In2Pd3Mg2 (space group R-3m) by DFT-r2SCAN → ρλ along the worst axis 26.6 ×10⁻¹⁶ Ω m²
BaInSn (space group P63/mmc) by DFT-r2SCAN → ρλ along the worst axis 95.3 ×10⁻¹⁶ Ω m²